Calculated properties

| Compound | Symmetry | Case | Method | Remark | Result |
|---|---|---|---|---|---|
| wurtzite CdS | No. 186 | -1.5% (0001) biaxial strain | DFT-PBE | - | strain normal to the (0001) plane 1.289 % |
| ScSbSeTe2 | - | 2D sheet, both in-plane lattice constants changed by -1.2% | DFT-PBEsol | doubtful | electron affinity 4.78 eV |